Calculated properties

Task: estimate the ωB97M-V without VV10//ωB97X-D3(BJ) result for gaseous Cu(nacnac)(CNMe) (name: (N,N'-dimethyl-2,4-pentanediiminato)(methyl isocyanide)copper).
Answer: molecular dipole moment 5.42 D

Task: estimate the HSE06 on r2SCAN geometries result for an O atom (bonded to 3 In and 1 Zn; 2.77 Å from the defect) at an O vacancy (charge +2; the missing O was bonded to 1 In and 2 Zn; nearest metals Zn at 2.0 Å, In at 2.2 Å, Zn at 2.4 Å, Ga at 2.7 Å and Ga at 2.7 Å) in amorphous InGaZnO4 (a-InGaZnO4) (remark: such values missed their lab check; a learned potential made the glass).
Answer: nuclear quadrupole coupling constant C_Q of ¹⁷O 4.12 MHz

Q: What does HSE06+D3(BJ) give for a near-interface Mo vacancy in the amorphous HfO2/monolayer MoS2 stack (3.0 Å into the monolayer MoS2 from interface 1, at a site bonded to 6 S) (remark: one site in one model; includes a wider rearrangement of the stack; the carrier is trapped on other atoms nearby; not converged with the cell's size; this method missed its lab check; includes rebonding)?
A: The optical (+1 → 0) transition level above the monolayer MoS2 VBM is 1.52 eV, the relaxation energy after the vertical transition from charge +1 to 0 is 0.15 eV and the offset ΔQ of the potential energy minima in the configuration coordinate diagram, +1/0 is 3.1 amu^½ Å.

Q: What does transition-state theory on ωB97M-V//r2SCAN+rVV10 give for the ligand transfer O* + COF2 → O-COF* + F*, which hands F to a top Al atom (originally bonded to 3 O) on a-Al2O3 surface, no adsorbates (1.11 nm² cell) (remark: not checked against measurements; a higher saddle may lie on the way; one patch of a glass that a learned potential made; the saddle covers only a later part of the step)?
A: The log10 k_ads→TS (s⁻¹) at 150 °C, adsorbed state as reactant is 8.1, the log10 k_ads→TS (s⁻¹) at 250 °C, adsorbed state as reactant is 8.9 and the log10 k_ads→TS (s⁻¹) at 350 °C, adsorbed state as reactant is 9.5.

Task: estimate the r2SCAN+rVV10 result for the reaction Si* + Htfac(g) → Si(tfac)* + H* (on O) (tfac = trifluoroacetylacetonate) at a top Si atom (originally bonded to 4 O) on a-SiO2 with 1.4 free OH/nm² (1.45 nm² cell) (remark: not checked against measurements; one patch of a glass that a learned potential made; the site is in a strained three-membered ring; the surface is metastable, as it has a lower form).
Answer: ΔE_rxn for the ligand-uptake step -1.68 eV

Task: estimate the PBEsol on HSE06 geometries result for Sn incorporated on the Hf sublattice in hafnon (hafnium orthosilicate) (charge -1, spin 1/2, about D2d symmetry, nucleus: Sn with 8 O at 2.20 to 2.40 Å, part of the defect and with the most spin) (remark: this charge is never the stable one; the isotropic part lacks core polarization).
Answer: isotropic component of the tin-119 hyperfine tensor -29963 MHz and anisotropic ¹¹⁹Sn hyperfine coupling constant b (A∥ = a + 2b) -4.27 MHz

Task: estimate the r²SCAN result for carborundum (F-43m, cubic) (in compression along [111], other stresses relaxed).
Answer: lateral strain ε_lat normal to the plane containing the load axis and [1-10] at 0.8% longitudinal compressive strain 0.1 %, lateral strain ε_lat normal to the plane containing the load axis and [1-10] at 2% longitudinal compressive strain 0.2 %, lateral strain ε_lat normal to the plane containing the load axis and [1-10] at 4% longitudinal compressive strain 0.4 %, lateral strain ε_lat normal to the plane containing the load axis and [1-10] at 6% longitudinal compressive strain 0.7 %, lateral strain ε_lat normal to the plane containing the load axis and [1-10] at 8% longitudinal compressive strain 1.0 % and lateral strain ε_lat normal to the plane containing the load axis and [1-10] at 10% longitudinal compressive strain 1.3 %

Q: What does r2SCAN ΔSCF on r2SCAN+rVV10 geometries give for a Cl atom (in Cl3Ti; bonded to Ti; Cl-Ti 2.17 Å) of the adsorbed product of the step TiCl4 → TiCl3* + Cl* on bare Ge(100) in the p(2×2) buckled-dimer reconstruction (coverage 0.78 per nm²) (remark: its lab check passed, but had no case like this; the product may have lower forms; less sure, as electrons probably drifted into a level that the hole pulls down)?
A: The binding energy Eb of the chlorine 2p3/2 level with respect to the vacuum level of the surface without adsorbates (calibrated to one measured line) is 203.47 eV.

Q: What does harmonic transition-state theory on optB88-vdW//rev-vdW-DF2 give for the formation of SiH3* and H* from SiH4* on the Ni/Si-terminated NiSi(111) slab with Cl preadsorbed at an areal density of 6.9 nm⁻² (1.16 nm² cell) (remark: the same calculation in rev-vdW-DF2 missed its lab check on clean surfaces' barriers; the layer rearranges into a higher form than its reference, and a lower one may exist)?
A: The log10 of the reverse reaction rate per site in s⁻¹ at unit coverages and 300 °C is 8.7.

Q: What does r²SCAN give for Cd on Ga's site next to Mg on Ga's site in wurtzite GaN (P63mc) (net spin 2 μB at charge 0 and 1 μB at charge -1) (remark: from an extrapolated curve; such barriers missed their lab check, and real ones can be far lower)?
A: The classical hole-capture energy barrier from the crossing of the configuration-coordinate curves, initial charge -1 is 0.00 eV.

Q: What does LAK on r2SCAN geometries give for a Zn atom (bonded to 5 O at 1.92 to 2.35 Å) in amorphous In-Ga-Zn-O (In:Ga:Zn = 5:1:3) (defect-free, quenched sample 5) (remark: such values missed their lab check; a learned potential made the glass)?
A: The C_Q(⁶⁷Zn) is -17.7 MHz.

Q: What does r²SCAN give for vacancy-mediated migration of Mg in Ru2Al3 (I4/mmm, tetragonal) (on Al's site, paired with a vacancy of Al) (remark: this method missed its lab check; an upper bound)?
A: The extrinsic diffusion activation energy (fixed vacancy concentration) is 1.00 eV.

Q: What does G0W0@ωB97X-D3(BJ)//ωB97X-D3(BJ) give for gaseous YEt2(OH) (name: diethyl(hydroxo)yttrium) (remark: not checked against measurements)?
A: The ionization energy of occupied level 1, counted from the highest, degenerate levels grouped is 7.9 eV, the ionization energy of occupied level 2, counted from the highest, degenerate levels grouped is 8.2 eV, the ionization energy of occupied level 3, counted from the highest, degenerate levels grouped is 10.9 eV, the ionization energy of occupied level 4, counted from the highest, degenerate levels grouped is 12.2 eV, the ionization energy of occupied level 5, counted from the highest, degenerate levels grouped is 12.8 eV and the ionization energy of occupied level 6, counted from the highest, degenerate levels grouped is 14.5 eV.

Task: estimate the optB86b-vdW on r2SCAN geometries result for vacancy-mediated migration of Na in trinickel silicide (Pm-3m, cubic) (on Ni's site, paired with a vacancy of Ni) (remark: not checked against measurements).
Answer: Eb(solute–vacancy), with Eb > 0 for attraction 0.49 eV

Task: estimate the r2SCAN with HSE06 band edges result for a Fe interstitial in hafnium dioxide (Pca21, orthorhombic) (remark: a lower state may be missing; less sure for a partly filled d or f shell; a charge may not be stable; the host's gap may be too narrow).
Answer: charge-state transition level (1+/0) referenced to the VBM 4.28 eV, charge-state transition level (1+/0) under the CBM 1.80 eV, charge-state transition level (0/1-) referenced to the VBM 4.43 eV and charge-state transition level (0/1-) under the CBM 1.65 eV

Q: What does rev-vdW-DF2 give for N adsorbed on Si-terminated NbSi2(10-12) (the most weakly bound atom of an adsorbed layer of 9.8 N atoms/nm² (10 per cell), with the others left on the surface, most stable site) (remark: the layer reconstructs the surface, and other reconstructions may be lower)?
A: The N vib. freq. (fixed host, min. of 3 modes) is 354 cm⁻¹, the median of the three nitrogen vibration frequencies in the rigid-lattice approximation is 444 cm⁻¹ and the frozen-host frequency of the hardest of the three vibrational modes of the nitrogen atom is 842 cm⁻¹.